{"formula": "HfMnRu2", "sg": "No. 225", "xc": "r2SCAN", "optical reflectivity R at 450 nm [%]": 50, "optical reflectivity R at 550 nm [%]": 51, "optical reflectivity R at 633 nm [%]": 50, "optical reflectivity R at 650 nm [%]": 51}